Compound  Symmetry  System  Functional  Remark  Result
reaction MoO(acac)2* → MoO(acac)* + acac* on Mo(321)  -  acac: acetylacetonate  harmonic transition-state theory on rev-vdW-DF2  this method missed its lab check on barriers  log10 k_fwd (s⁻¹) at 200 °C 5.9; log10 k_fwd (s⁻¹) at 300 °C 7.1; log10 k_fwd (s⁻¹) at 400 °C 8.0; common logarithm of the rate constant of the back reaction in s⁻¹ per site, at 300 °C and unit coverages -5.2
H₃PO₄-induced splitting of WO₂(OH)-OWO₂OH (WO₃ model cluster) at its W–O bond under aqueous conditions  -  +3 explicit H₂O, c(etchant) = 1 mol/L, metal first coordinates the entering group, alternative to the most favorable path found  LC-ωPBE-D3(BJ)/SMD//B3LYP-D4  this method missed its lab check; the metal has fewer neighbors than in many solids, so may react far more easily than its film; the metal may hold too few waters; ωB97M-V's barriers on metals are below measured ones; forms with a further bridge, which can be much lower, were left out  free energy of activation ΔG_act (25 °C, max. rise from reactants or any prior minimum) 39.0 kJ mol⁻¹
Sc-doped wurtzite GaN with Sc on 41.7% of cation sites  -  (0001)-oriented film at +3% epitaxial strain, biaxial, one Ga₂₈Sc₂₀N₄₈ special quasirandom structure, uniform switching through the hexagonal layered (h-BN-type) phase  GGA-PBEsol  not checked against measurements  ferroelectric switching barrier 103.2 meV per formula unit; energy offset of the reversed-polarization state from the starting state, without dopant migration -1.2 meV per formula unit
a (111) superlattice of rock-salt MgO and BeO  -  2 and 1 cation planes in turn, stress-free  LDA  not checked against measurements; the rock-salt cell is probably only metastable; the rock-salt cell is far from its ideal form  energy ΔE relative to a phase-separated mixture of 0.667 MgO (B1) and 0.333 BeO (B4) 367.9 meV per formula unit
complexation reaction [Zr(C₂H₄NO₂)(OH)₃(H₂O)] + C₂H₅NO₂ → [Zr(C₂H₄NO₂)₂(OH)₂(H₂O)₂] in water  -  ligand, in any protonation state: glycinate  r2SCAN-D4/SMD//B3LYP-D4 with 12 explicit outer waters  not checked against measurements, and ωB97M-V/SMD's mean absolute error on binding constants is 1.8 log units  common logarithm of the reaction equilibrium constant at 25 °C 3.1
monoclinic HfO₂  P2₁/c, No. 14  hydrogen at an interstitial site next to fluorine at an interstitial site, charge +1, spin 1/2, about C1 symmetry, nucleus: O with 3 Hf at 2.07 to 2.16 Å and 1 O at 2.23 Å, 2.23 Å from the atom with the most spin  HSE06  -  ¹⁷O HFC principal value Aii (lowest in magnitude) -19.2 MHz; principal component of A(¹⁷O) with the second-largest magnitude -20.2 MHz; ¹⁷O principal hyperfine coupling constant (largest in magnitude) -123 MHz; A_iso^core(¹⁷O) 29.2 MHz
MFM capacitor at 0 V (ferroelectric: Pca21 HfO₂ (001), both electrodes: Si-terminated MoSi₂ (001))  -  8 cation planes thick, tetragonal MoSi2 strained to fit the film, abrupt single-domain model, polarization counted from cubic fluorite, planes counted from the interface that the polarization points away from  r2SCAN+rVV10  not checked against measurements  Bader charge averaged over the cations in cation plane 1 2.54 e; Bader charge averaged over the cations in cation plane 2 2.66 e; Bader charge averaged over the cations in cation plane 3 2.66 e; Bader charge averaged over the cations in cation plane 4 2.66 e; Bader charge averaged over the cations in cation plane 5 2.66 e; Bader charge averaged over the cations in cation plane 6 2.66 e
clean (0001) facet of Ru  -  tricarbonyl(trimethylenemethane)ruthenium adsorbed on a full inhibitor layer of HCOOH (bound by HCOOH → CHO2* + ½ H2; 7.6 per nm²), 1.57 nm² slab cell, gas phase at 10 Pa  transition-state theory on rev-vdW-DF2//r2SCAN+rVV10  not checked against measurements; with estimated vibrations  log10 of the equilibrium fractional coverage by the intact molecule at 250 °C, ignoring reactions -9.7
CoH(PF3)2 adsorbed on Si-terminated CoSi2(111)  -  -  RPBE//rev-vdW-DF2  the same calculation in rev-vdW-DF2 missed its lab check  E_f (vs. Co(s), HF(g), PH₃(g), H₂(g)) -3.40 eV
gas-phase dissociation InCl(NMe3) → In(NMe3) + Cl  -  -  PBE0-D3(BJ)//ωB97X-D3(BJ)  not checked against measurements  D_0 4.54 eV
PbS  Fm-3m  (110) surface, 16.9 Å slab, with a stepped cut in a cell of 5.98 × 8.45 Å, for the outermost S atom  r²SCAN  may depend on the slab's thickness  partial charge from Bader analysis -1.02 e; minimum S-Pb distance 2.73 Å
SrIr₂B₂  Fddd, No. 70  r2SCAN-optimized geometry with lattice parameters a < b < c  r2SCAN with spin–orbit coupling + Boltzmann transport with a constant mean free path  not checked against measurements  three-axis-averaged transverse orbital Δρ/ρ(0) at Bℓ = 100 T nm (ℓ the mean free path) 1.6 %; three-axis-averaged transverse orbital Δρ/ρ(0) at Bℓ = 1000 T nm (ℓ the mean free path) 53 %; longitudinal orbital magnetoresistance Δρ/ρ at Bℓ = 100 T nm, averaged over three axes 0.64 %; longitudinal orbital magnetoresistance Δρ/ρ at Bℓ = 1000 T nm, averaged over three axes 12 %
4H-SiC  -  platinum at an interstitial site, most favourable atomic arrangement for each defect charge  r²SCAN  not checked against measurements  relaxation volume in charge state +2 with the Fermi level at the valence band maximum 21.7 Å3; relaxation volume ΔV_rel of the +2 charge state, Fermi energy at the conduction band edge 22.4 Å3; gradient of formation energy against tensile biaxial strain, (001) plane, charge +2, p-type limit (EF at VBM) -620 meV/%; minimum ∂E_form/∂ε over orientations, uniaxial tension along [100] with lateral relaxation, charge state +2, Fermi level at Ev -259 meV/%; strain coefficient of the formation energy (tension positive) for uniaxial loading along [100] with free lateral relaxation, most positive over orientations, charge +2, Fermi level at EV -243 meV/%
InGaZnO₄ in a low-density amorphous state at 5.53 g/cm³  -  Zn atom (bonded to 5 O; 2.91 Å from the defect) at interstitial H (charge -1; as a hydroxyl; nearest metals Zn at 2.3 Å, In at 2.6 Å, Zn at 2.9 Å, In at 2.9 Å and Ga at 2.9 Å)  LAK on r2SCAN geometries  such values missed their lab check; a learned potential made the glass; metals trap two of the electrons, and in HSE06 such forms are almost never as stable as charge +1  zinc-67 quadrupolar coupling C_Q 8.6 MHz
amorphous Ta₂O₅ with a surface OH concentration of 4.7 × 10¹⁴ cm⁻²  -  etch step *Ta + *OH + HF(g) → *Ta-F + H2O(g) (HF turning OH into H2O), at a site with one Ta that starts bonded to O at 1.88, O at 1.93, O at 1.98, O at 2.01, O at 2.02 and O at 2.14 Å, 1.27 nm² cell  HSE06-D3(BJ)//r2SCAN+rVV10  not checked against measurements; a higher saddle may lie on the way; one patch of a glass that a learned potential made; the saddle covers only a later part of the step; the surface is metastable, as it has a lower form  energy barrier from the adsorbed reactants to the transition state 0.46 eV; E(TS) − E(separated reactants) -0.38 eV
gas-phase reaction InH2(OEt) → InH(OEt) + H  -  -  PBE0-D3(BJ)  not checked against measurements  bond dissociation enthalpy, ΔH_298 277.8 kJ mol⁻¹; reaction entropy at 298 K and 1 bar 115 J/(mol K)